{"formula": "initially clean asymmetric-dimer Si(100)-p(2×2) with HBr added to a coverage of 0.8 × 10¹⁴ cm⁻²", "case": "recoil ejection of SiBr from the surface, outward momentum normal to the surface imparted to the entire SiBr moiety, attached via 3 Si–Si bonds with its Si lying 2.09 Å beneath the topmost atom, 1.18 nm² simulation cell, 0 K", "xc": "r²SCAN", "mean silicon-silicon bond length to the surface before the kick [angstrom]": 2.38, "Si-Br bond distance internal to the group, pre-kick [angstrom]": 2.25, "summed Bader atomic charges of the moiety before the momentum kick [e]": -0.18}